First-principles data

Within PET-MAD-S 1.6 (machine-learned potential), Ba₂Cu₂STeF₂ (P4mm) is found to have an elastic constant C44 of 26.16 GPa, a Poisson's ratio (Hill average) of 0.315, a longitudinal speed of sound in a polycrystal of 3.876 km/s, a transverse speed of sound in a polycrystal of 2.016 km/s and an elastic Debye temperature of 243.5 K.

Within PET-OMat-S (machine-learned potential), Co₃Pd (P6̄m2) is found to have an elastic constant C44 of 69.32 GPa, a Poisson's ratio (Hill average) of 0.301, a longitudinal speed of sound in a polycrystal of 5.455 km/s, a transverse speed of sound in a polycrystal of 2.909 km/s and an elastic Debye temperature of 420.9 K.

Within SevenNet-l3i5 (machine-learned potential), Re2IrNi3Ga2 (P-4m2) (remark: doubtful: it relaxed to a cell whose proportions differ from the given one's by over 8%) is found to have an elastic constant C44 of 63.97 GPa and a Poisson's ratio (Hill average) of 0.415.

Within PET-OMat-S (machine-learned potential), CaMg₂AsSb (P3m1) is found to have an elastic constant C44 of 31.27 GPa, a Poisson's ratio (Hill average) of 0.228, a longitudinal speed of sound in a polycrystal of 4.768 km/s, a transverse speed of sound in a polycrystal of 2.830 km/s and an elastic Debye temperature of 313.7 K.